{"formula": "amorphous In-Ga oxide (In:Ga = 1:2)", "case": "O atom (neighbours Ga at 1.82 Å (which has 4 O), Ga at 1.93 Å (5 O), Ga at 2.01 Å (5 O)), defect-free, quenched sample 5, 1 eV broadening, energy scale calibrated to ZnO's measured peak", "xc": "r²SCAN with a full core hole", "remark": "not checked against measurements; a learned potential made the glass", "absolute height of the 1st of 2 peaks in the oxygen K-edge absorption spectrum [Mb]": 1.26, "O K-edge XAS peak cross-section (peak 2 of 2) [Mb]": 0.73}
{"formula": "a-InGaZnO (In:Ga:Zn = 10:1:1)", "case": "O atom (neighbours In at 2.11 Å (which has 4 O), In at 2.16 Å (5 O), In at 2.30 Å (5 O), In at 2.42 Å (6 O)), pristine, quenched model 6, 1 eV broadening, energies calibrated against the measured ZnO peak", "xc": "LAK with a full core hole on r²SCAN geometries", "remark": "not checked against measurements; a learned potential made the glass", "absolute height of the 1st of 3 peaks in the oxygen K-edge absorption spectrum [Mb]": 1.00, "O K-edge XAS peak cross-section (peak 2 of 3) [Mb]": 0.50, "oxygen K-edge X-ray absorption cross section at peak 3 of 3 [Mb]": 0.76}
{"formula": "a-InGaZnO (In:Ga:Zn = 2:3:1)", "case": "O atom (neighbours Ga at 1.90 Å (which has 3 O), Zn at 1.94 Å (4 O), In at 2.13 Å (5 O); 1.94 Å from the defect) at an O vacancy (charge 0; the missing O was bonded to 2 In, 1 Ga and 1 Zn; nearest metals Ga at 1.6 Å, In at 1.7 Å, Zn at 2.1 Å, In at 2.5 Å and In at 3.5 Å), broadening = 1 eV, energy calibrated to expt. ZnO peak", "xc": "LAK with a full core hole on r²SCAN geometries", "remark": "not checked against measurements; a learned potential made the glass", "absolute height of the 1st of 3 peaks in the oxygen K-edge absorption spectrum [Mb]": 1.05, "O K-edge XAS peak cross-section (peak 2 of 3) [Mb]": 0.82, "oxygen K-edge X-ray absorption cross section at peak 3 of 3 [Mb]": 0.49}
{"formula": "a-InGaZnO (In:Ga:Zn = 1:2:1)", "case": "O atom (of a hydroxyl; neighbours Ga at 1.87 Å (which has 4 O), Ga at 1.89 Å (5 O); H at 1.016 Å; 1.02 Å from the defect) at interstitial H (charge +1; as a hydroxyl; nearest metals Ga at 2.3 Å, Ga at 2.6 Å, In at 2.7 Å, Ga at 2.8 Å and In at 3.0 Å), broadening = 1 eV, energy calibrated to expt. ZnO peak", "xc": "r²SCAN with a full core hole", "remark": "not checked against measurements; a learned potential made the glass", "absolute height of the 1st of 2 peaks in the oxygen K-edge absorption spectrum [Mb]": 1.42, "O K-edge XAS peak cross-section (peak 2 of 2) [Mb]": 0.39}